crystal  space group  method  theoretical Eg [eV]
ScAlN2  Pmmn  PBE  0.88